With r²SCAN, we obtain for the Ba-Au-Ga compound BaAu2Ga in #59 a field gradient Vzz (Au) of 23.2 ×10²¹ V/m² and a field gradient's asymmetry (Au) of 0.21.

Calculations on scandium iridium silicide (Sc3Ir2Si4) in #12 with r²SCAN yield a field gradient Vzz (Ir) of 16.0 ×10²¹ V/m², a field gradient's asymmetry (Ir) of 0.95, a quadrupole coupling size (Ir) of 315 MHz and a highest NQR line (Ir) of 179 MHz.

Calculations on sodium iridium fluoride (Na3IrF6) in #14 with r²SCAN yield a field gradient Vzz (Ir) of -1.87 ×10²¹ V/m², a field gradient's asymmetry (Ir) of 0.72, a quadrupole coupling size (Ir) of 36.9 MHz and a highest NQR line (Ir) of 20.0 MHz.

With r2SCAN+rVV10, we obtain for BaN in P-1 a field gradient Vzz (Ba) of -11.8 ×10²¹ V/m², a field gradient's asymmetry (Ba) of 0.43, a quadrupole coupling size (Ba) of 67.2 MHz, a highest NQR line (Ba) of 34.6 MHz, a field gradient Vzz (N) of -1.63 ×10²¹ V/m² and a field gradient's asymmetry (N) of 0.97.

Calculations on Hf2Ni5Ir in Pbam with r²SCAN yield a field gradient Vzz (Hf) of 2.84 ×10²¹ V/m², a field gradient's asymmetry (Hf) of 0.31, a quadrupole coupling size (Hf) of 231 MHz, a highest NQR line (Hf) of 49.0 MHz, a field gradient Vzz (Ir) of -15.1 ×10²¹ V/m² and a field gradient's asymmetry (Ir) of 0.27.

With r2SCAN+rVV10, we obtain for HgRuBr6 in C2/m a field gradient Vzz (Hg) of 37.1 ×10²¹ V/m², a field gradient's asymmetry (Hg) of 0.27, a quadrupole coupling size (Hg) of 347 MHz and a highest NQR line (Hg) of 176 MHz.

Calculations on Zr4Ru3Ir in Pmmm with r²SCAN yield a field gradient Vzz (Ir) of 6.81 ×10²¹ V/m², a field gradient's asymmetry (Ir) of 0.15, a quadrupole coupling size (Ir) of 134 MHz and a highest NQR line (Ir) of 67.4 MHz.

With r²SCAN, we obtain for the Rh-Pd-Pt-Sn compound RhPdPtSn in #47 a field gradient Vzz (Pt) of -13.9 ×10²¹ V/m² and a field gradient's asymmetry (Pt) of 0.13.

Calculations on copper gold selenide (CuAuSe3) in #62 with r²SCAN yield a field gradient Vzz (Au) of 15.4 ×10²¹ V/m² and a field gradient's asymmetry (Au) of 0.78.

With r²SCAN, we obtain for the Ba-Ca-Y-Pt compound BaCa2YPt in #123 a field gradient Vzz (Pt) of 33.8 ×10²¹ V/m² and a field gradient's asymmetry (Pt) of 0.00.

Calculations on the Sr-Hg compound SrHg2 in #74 with r²SCAN yield a field gradient Vzz (Sr) of -0.20 ×10²¹ V/m², a field gradient Vzz (Hg) of 31.9 ×10²¹ V/m² and a field gradient's asymmetry (Hg) of 0.07.

With r²SCAN, we obtain for the La-Ru-Ir-Pt compound La8RuIr2Pt in #10 a field gradient Vzz (Ir) of -15.3 ×10²¹ V/m² and a field gradient's asymmetry (Ir) of 0.85.

Calculations on cesium potassium iridium oxide (Cs2K2IrO4) in #12 with r²SCAN yield a field gradient Vzz (Ir) of 53.7 ×10²¹ V/m², a field gradient's asymmetry (Ir) of 0.01, a quadrupole coupling size (Ir) of 1060 MHz and a highest NQR line (Ir) of 530 MHz.

Calculations on the Hf-Mo-Ir compound Hf4MoIr3 in #139 with r²SCAN yield a field gradient Vzz (Hf) of -2.87 ×10²¹ V/m², a field gradient's asymmetry (Hf) of 0.64, a quadrupole coupling size (Hf) of 234 MHz and a highest NQR line (Hf) of 48.0 MHz.

With r2SCAN+rVV10, we obtain for the Ba-Sr-Ga compound Ba2SrGa in #63 a field gradient Vzz (Ba) of -3.31 ×10²¹ V/m², a field gradient's asymmetry (Ba) of 0.09, a quadrupole coupling size (Ba) of 18.9 MHz, a highest NQR line (Ba) of 9.46 MHz, a field gradient Vzz (Sr) of 6.75 ×10²¹ V/m² and a field gradient's asymmetry (Sr) of 0.01.

With r2SCAN+U, we obtain for lithium silver cobalt fluoride (LiAgCoF6) in #15 a field gradient Vzz (Co) of 20.8 ×10²¹ V/m², a field gradient's asymmetry (Co) of 0.32, a quadrupole coupling size (Co) of 211 MHz and a highest NQR line (Co) of 44.8 MHz.